{"compound": "wurtzite GaN", "space_group": "P63mc", "system": "B incorporated on the Ga sublattice paired with Li incorporated on the Ga sublattice, charge -2, C1 symmetry, local vibrational mode: the 2nd highest of 8 found about its light atoms", "method": "r2SCAN meta-GGA", "remark": "further local modes may be missing; may lie within the host's longitudinal optical band", "angle of the mode eigenvector to the crystallographic c axis at the defect's boron atom [°]": 35}
{"compound": "amorphous phase of In-Ga-Zn-O with 1:1:4 cation stoichiometry", "system": "O atom (bonded to 1 In, 1 Ga and 1 Zn; 2.79 Å from the defect) at an O vacancy with one H 3.0 Å away (charge -1; as H on metal; the missing O was bonded to 1 In and 2 Zn; the metals nearest to the vacant site are In at 1.5 Å, Zn at 1.7 Å, Zn at 2.6 Å, Ga at 3.1 Å and Zn at 3.1 Å)", "method": "r2SCAN meta-GGA", "remark": "not checked against measurements; a learned potential made the glass; metals trap two of the electrons, and in HSE06 such forms are almost never as stable as charge +1; without the cell's charged background, about 0.2 eV higher per unit of positive charge; with the core hole its sign may differ", "initial-state ΔBE(O 1s) vs. the O mean in the defect-free film [eV]": -0.25, "O 1s binding energy shift in the initial-state approximation, relative to the same atom without the defect [eV]": 0.20}